Co2Si (space group Pnma), interstitial Cl by r²SCAN => excess volume of the cell with one added Cl atom over the pristine cell 24.5 Å³, Δμ_tot of the cell upon incorporation of a single Cl atom 2.2 μ_B